Within HSE06, O-vacancy-assisted migration of O-site N in β-Ga$_2$O$_3$ (1- charge state) is found to have an E$_m$ along [0 1 0] of 4.07 eV and a maximum E$_{saddle}$ among steps that move the dopant of 3.82 eV. Ti migration by the interstitial mechanism in BAs (zinc-blende, charge +1, unpaired electrons: 3) was studied in CCSD(T) embedded in RPA+ (remark: If the spin changes on the way, to 1 unpaired electrons, the barrier in r2SCAN could be as low as 2.75 eV; If the spin changes on the way, to 1 unpaired electrons, the barrier in HSE06 could be as low as 2.76 eV; The region's orbitals weren't clearly set apart from the rest in both structures, so the two regions may not be alike; The program warned of embedding_orbital_count_uncertain; this method missed its lab check), where its migration energy barrier for 3D percolation equals 3.35 eV. Within CCSD(T) embedded in RPA+, Al interstitial migration in monoclinic HfO$_2$ (3+ charge state) (remark: this method missed its lab check) is found to have an E$_m$ in the (1 0 0) plane of 2.61 eV. Within CCSD(T) embedded in RPA+, S migration by the interstitial mechanism in AlN (wurtzite, charge 0) (remark: this method missed its lab check) is found to have a migration energy barrier for 3D percolation of 1.38 eV. Al interstitial migration in bixbyite Y$_2$O$_3$ (3+ charge state) was studied in HSE06 (remark: this method missed its lab check), where its migration energy barrier for 3D percolation equals 2.02 eV. B interstitial migration in bulk 2H-WS$_2$ (1- charge state) was studied in HSE06, where its E$_m$ in the (0 0 1) plane equals 1.76 eV. Within RPA+ on HSE06's orbitals, Ru interstitial migration in zinc blende BN (1+ charge state, unpaired electrons: 1) (remark: this method missed its lab check) is found to have a migration energy barrier for 3D percolation of 2.12 eV. Within r²SCAN, Sb interstitial migration in hexagonal La$_2$O$_3$ (1- charge state) is found to have an E$_m$ in the (0 0 1) plane of 0.23 eV and an upper-bound estimate of the three-dimensional migration energy barrier of 1.57 eV. O diffusion via vacancies in bixbyite Lu$_2$O$_3$ (ion charge: -2, path: the easiest) was studied in HSE06 on a learned potential's paths, where its migration barrier E$_m$ equals 1.05 eV. Within HSE06, S interstitial migration in rhombohedral LiTaO$_3$ (2+ charge state) is found to have a migration energy (E$_m$) for three-dimensional transport of 0.90 eV. Within r²SCAN, Cu interstitial migration in rutile TiO$_2$ (1+ charge state) is found to have an E$_m$ along [0 0 1] of 0.07 eV and an upper-bound estimate of the three-dimensional migration energy barrier of 1.12 eV. H interstitial migration in zinc blende ZnS (1- charge state) was studied in r²SCAN (remark: this method missed its lab check), where its migration energy barrier for 3D percolation equals 1.11 eV. Ba diffusion via vacancies in sanbornite (BaSi$_2$O$_5$) (ion charge: 2, path: the easiest) was studied in HSE06 on a learned potential's paths, where its migration barrier E$_m$ equals 1.52 eV. Ge migration by the vacancy mechanism in InP (zinc-blende, on In's site, paired with a vacancy of In, charge -2) was studied in r²SCAN (remark: this method missed its lab check), where its migration energy barrier for 3D percolation equals 2.58 eV. Sn migration by the vacancy mechanism in MgO (Fm-3m) (rock-salt, on Mg's site, paired with a vacancy of Mg, charge 0) was studied in r²SCAN, where its migration energy (E$_m$) for three-dimensional transport equals 3.00 eV and its maximum E$_{saddle}$ among steps that move the dopant equals 3.00 eV. Within r²SCAN, Pd interstitial migration in cuprite Cu$_2$O (neutral charge state) is found to have a migration energy (E$_m$) for three-dimensional transport of 0.26 eV. Ti interstitial migration in monoclinic ZrO$_2$ (4+ charge state) was studied in HSE06, where its E$_m$ along [1 0 1] equals 2.10 eV. In interstitial migration in 3C-SiC (3+ charge state) was studied in r²SCAN (remark: this method missed its lab check), where its migration energy barrier for 3D percolation equals 3.60 eV. O diffusion via vacancies in corundum Al$_2$O$_3$ (2+ charge state) was studied in RPA+ on r2SCAN's orbitals (remark: not checked against measurements), where its single-hop diffusion barrier at the second-shortest hop distance of 2.62 Å equals 1.98 eV. C interstitial migration in fluorite-type CaF$_2$ (2- charge state, unpaired electrons: 2) was studied in r²SCAN (remark: In r2SCAN a form with the displaced host atom further from the guest, or the host further rearranged, lies up to 0.3 eV below the lowest compact form), where its E$_m$ in the (1 1 1) plane equals 0.56 eV and its upper-bound estimate of the three-dimensional migration energy barrier equals 0.71 eV. B interstitial migration in β-Si$_3$N$_4$ (1- charge state) was studied in r²SCAN (remark: this method missed its lab check), where its E$_m$ along [0 0 1] equals 0.86 eV. Within r²SCAN, Hf interstitial migration in wurtzite ZnO (4+ charge state) is found to have an E$_m$ in the (0 0 1) plane of 1.87 eV and an upper-bound estimate of the three-dimensional migration energy barrier of 2.24 eV. Within HSE06 on a learned potential's paths, O interstitial migration in Cs$_2$UO$_4$ (I4/mmm, #139) (path: the easiest) is found to have a migration barrier E$_m$ of 1.76 eV. Cu migration by the vacancy mechanism in ZnSe (F-43m) (zinc-blende, on Zn's site, paired with a vacancy of Zn, charge -3) was studied in r²SCAN (remark: The guest and the vacancy have formal charges of one sign, so they may repel, and be kept together only by the definition), where its migration energy (E$_m$) for three-dimensional transport equals 1.21 eV and its maximum E$_{saddle}$ among steps that move the dopant equals 1.00 eV.